Computed values

compound & symmetry & system & method & remark & result \\
\hline
orthorhombic ZnNi$_{2}$La$_{2}$ & No. 71 & (101) slab, a half layer of Zn termination above La & r2SCAN & - & workfunction 2.61 eV \\
2H-aluminum nitride & - & C-vacancy pair ($\mathrm{C_{N}}$–$\mathrm{V_{Al}}$) & r2SCAN & C_N–v_Al(+2) can rearrange into a lower defect; C_N–v_Al(+2) may not be converged; C_N–v_Al can rearrange into a lower defect; v_Al can rearrange into a lower defect & E$_{bind}$ (energy cost of separating the pair) for ($\mathrm{C_{N}}$–$\mathrm{V_{Al}}$)$^{••}$ formed from $\mathrm{C_{N}}^{•}$ + $\mathrm{V_{Al}}^{•}$ 4.88 eV \\
cubic yttrium oxide & No. 206 & N-N pair ($\mathrm{N_{O}}$–$\mathrm{N_{O}}$) & HSE06 & N_O–N_O(+4) may not be converged; the host may rearrange around N_O–N_O(+4) & E$_{bind}$ (energy cost of separating the pair) for Fermi level at the host's own trapped hole's level -1.67 eV \\
Hf$_{2}$Si$_{0.25}$Ga$_{0.75}$ & No. 140 & disordered solid solution & r2SCAN & - & mean atomic volume 19.3 Å³/atom \\
alpha-PbO2-type germanium dioxide & No. 60 & interstitial O ($\mathrm{O_{i}}$), in the growth environment that most promotes this defect & r²SCAN with HSE06 band edges & further charges may be stable & defect formation energy E^f for a mid-gap Fermi level 5.56 eV \\
orthorhombic Hg$_{2}$MgSe$_{3}$ & No. 44 & small electron polaron & r²SCAN+rVV10 & no self-trapped carrier was found & trapping energy E$_{trap}$ 0.00 eV \\
cubic SnRhTa & No. 216 & (110) slab, SnRhTa termination above SnRhTa & r2SCAN & - & surface energy per unit area 2.19 J m⁻² \\
Ba2DyNbO6 & Fm-3m & O vacancy & HSE06 & further charges may be stable; The perfect crystal gains by a distortion that a defect or a carrier set off in another calculation, so it is probably unstable at 0 K, and these numbers are for the undistorted form; 4f levels left out & E(+/2+) - E$_{VBM}$ 3.49 eV; E$_{CBM}$ - E(+/2+) 1.00 eV; E(0/+) - E$_{VBM}$ 4.15 eV; donor ionization energy (0/+) 0.34 eV \\
rhombohedral CdMgO$_{2}$ & No. 160 & In dopant on a Cd site ($\mathrm{In_{Cd}}$) & HSE06 & - & E(0/+) - E$_{VBM}$ 2.11 eV; donor ionization energy (0/+) 0.06 eV \\
trigonal CaAs$_{2}$O$_{6}$ & No. 162 & (10$\bar{1}$0) slab, 2 O termination above As & r2SCAN & - & surface energy per unit area 1.15 J m⁻² \\
rhombohedral RhNiSr$_{3}$O$_{6}$ & No. 167 & neutral O monovacancy ($\mathrm{V_{O}}$), at the O-rich extreme & r²SCAN+U & - & energy of formation 3.03 eV \\
triclinic MoNdO$_{4}$Br & No. 2 & Mg dopant on a Nd site ($\mathrm{Mg_{Nd}}$), 2i site at (0.14, 0.13, 0.73) & HSE06 & further charges may be stable; 4f levels left out & E(0/+) - E$_{VBM}$ 0.74 eV; donor ionization energy (0/+) 2.32 eV; acceptor ionization energy (-/0) 0.89 eV; E$_{CBM}$ - E(-/0) 2.17 eV \\
CaNb2O6 & Pbcn & (010) surface, ending in 2 O over 2 O and 2 O, from the bulk band edges & r2SCAN & - & electron affinity (EA) 3.67 eV \\
ZrO$_{1.875}$Te$_{0.125}$ & No. 14 & disordered solid solution & HSE06 & The cell didn't keep the structure that is given, since its atoms moved up to 1.7 Å from their sites, so its values are those of a distorted form & computed band gap in the presence of spin-orbit coupling 3.40 eV \\
orthorhombic Zn$_{2}$BaO$_{3}$ & No. 71 & (001) slab, BaO termination above Zn, from the bulk band edges & r2SCAN & - & VBM depth below vacuum 2.95 eV \\
β-silicon nitride & No. 176 & C-O pair ($\mathrm{C_{N}}$–$\mathrm{O_{i}}$) & r2SCAN & - & E(+/2+) - E$_{VBM}$ -0.07 eV; E(0/+) - E$_{VBM}$ 0.58 eV; acceptor ionization energy (-/0) 0.84 eV \\
monoclinic copper germanium sulfide & - & Sb dopant on a Ge site ($\mathrm{Sb_{Ge}}$) & r²SCAN with HSE06 band edges & further charges may be stable & number of unpaired electrons (q = 0) 1; number of unpaired electrons (q = -1) 0.00 \\
Ag3TaTe4 & P-43m & (110) surface, ending in half a plane of Ag2Te2 over AgTaTe2 & r²SCAN+rVV10 & - & energy of the lowest unoccupied surface state below the CBM 0.10 eV; mean tensile surface stress (τ$_{11}$ + τ$_{22}$)/2 0.2 N/m \\
alpha-strontium aluminate & - & (001) slab, SrO termination above SrO, from the bulk band edges & r2SCAN & - & electron affinity (EA) 0.85 eV \\
hexagonal Ti$_{3}$Mg$_{2}$O$_{8}$ & No. 186 & Li dopant on a Mg site ($\mathrm{Li_{Mg}}$), 2b site (1/3, 2/3, 0) & r²SCAN with HSE06 band edges & - & number of unpaired electrons (q = 0) 1; number of unpaired electrons (q = -1) 0.00 \\
Ca2In9Ga & P4/mmm & (100) surface, ending in 6 In over Ca2In3Ga & r2SCAN & - & workfunction 4.00 eV \\
CdZn4O5 & I-4m2 & (1110) surface, ending in CdZn4O5 over CdZn4O5, from the bulk band edges & HSE06 & - & VBM depth below vacuum 6.73 eV \\
Ba2SrCaSe4 & P2/m & (20-1) surface, ending in half a plane of SrCa over Se & r²SCAN+rVV10 & - & outward displacement of the outermost Ca atoms relative to the slab centre -0.53 Å; outward displacement of the outermost Sr atoms relative to the slab centre -0.33 Å \\
orthorhombic In$_{3}$Y$_{7}$N$_{2}$ & No. 65 & (110) slab, a half layer of In termination above Y & r2SCAN & - & workfunction 3.35 eV \\